Simulation summary

formula & symmetry & system & method & distance from the V atom to its nearest neighbour, As (charge +1) [Å] & displacement of the V atom from the lattice site (charge +1) [Å] & distance from the V atom to its nearest neighbour, As (charge 0) [Å] & displacement of the V atom from the lattice site (charge 0) [Å] \\
\hline
ordered AlSb$_{0.125}$As$_{0.875}$ & F$\bar{4}$3m & vanadium-for-aluminum substitution, ordered alloy, 16e Wyckoff site, mixed As3Sb1 coordination shell, average bond length 2.49 Å & r2SCAN & 2.43 & 0.14 & 2.47 & 0.08 \\